Within ωB97M-V//r2SCAN+rVV10, the reaction Mo(PhEt)(PhEt·H)* + H2 → MoH(PhEt)* + PhEt·H2 on amorphous SiO2 with 4.1 OH per nm², carrying the product of O-H* + Mo(PhEt)2 → O-Mo(PhEt)(PhEt·H)* (1.45 nm² cell) (remark: not checked against measurements; a lower path may exist; one patch of a glass that a learned potential made; the precursor's own reaction is doubtful; the slab has a lower form) is found to have an activation barrier relative to the adsorbed state of 1.05 eV and a saddle-point energy relative to the isolated reactants of 0.96 eV.